With DFT-r2SCAN, we obtain for the He interstitial in ordered Zr$_{0.75}$Ti$_{0.25}$N [R$\bar{3}$m] a binding energy of one added He atom of -4.02 eV, a volume that one added He atom takes up of 7.2 Å³ and a change of the cell's net moment with one He atom added of 0.00 μB.

With GW (G₀W₀@r2SCAN), we obtain for MgCaSrSi$_2$O$_7$ [P2$_1$] (start: r²SCAN) a calculated band gap of 7.72 eV.

Calculations on InSbTe3 [P21/m] with r2SCANh yield a calculated band gap of 0.19 eV.

Calculations on Li1 O4 P1 Rb2 [#36] with derived from the study of a defect (r2SCAN, against HSE06's band edges), and from the study of self-trapping (r2SCAN, with the carrier's self-interaction removed) yield a cost of replacing a hole by a proton of -0.31 eV.

Calculations on the (20$\bar{1}$) surface plane of La$_2$Ni intermetallic [C2/m] with DFT-r2SCAN yield a surface energy of 0.55 J/m2.

Calculations on titanium niobium telluride (TiNbTe$_4$) [P2/m] with vdW-DF3-opt2 yield a net moment of 0.00 μB/atom.

Calculations on Ca$_4$AuCd$_3$ intermetallic [Pmm2] with DFT-r2SCAN yield a volume of 28.5 Å³/atom.

Calculations on Ca2Au17 [R-3m] with r2SCAN+rVV10 yield a density of 15.56 g/cm³, an energy above competing phases of 32 meV/atom, a cohesive energy of 3.88 eV/atom and a states at Fermi level of 0.23 per eV per atom.

With DFT-r2SCAN, we obtain for a neutral vacant Al site in Al$_6$C$_3$N$_2$ [R$\bar{3}$m] (remark: unsure) a change of the net moment by a vacancy of 0.00 μB.

Calculations on HfLi$_2$TeO$_6$ [R3] with DFT-r2SCAN yield a shear modulus of 104 GPa and a Young's modulus of 249 GPa.

With DFT-r2SCAN, we obtain for calcium cobalt silicide (CaCo$_2$Si$_3$) [Cmcm] a bulk modulus of 144 GPa.

Calculations on Pt$_{17}$SiO$_{36}$ [P$\bar{3}$m1] with optB86b-vdW yield an energy of formation of -0.68 eV/atom.

With r2SCAN+D4, we obtain for Zn$_8$P$_8$TeSe$_8$S$_{15}$ [P1] a density of 3.87 g/cm³ and an energy above competing phases of 27 meV/atom.

With DFT-r2SCAN, we obtain for Ba3Sc2TiO8 [C2/m] (no spin) a calculated band gap of 2.22 eV.

Calculations on zirconium telluride (ZrTe$_3$) [P2$_1$/m] (scheme: MBD-FI, parts: layers) with HSE06 without dispersion (on r2SCAN+rVV10's structures) yield an exfoliation energy in HSE06 without a dispersion term of 2.4 meV/Å².

With r2SCANh, we obtain for Zn$_4$Hg$_4$Mg$_8$SeS$_{15}$ [Cm] a volume of 22.7 Å³/atom.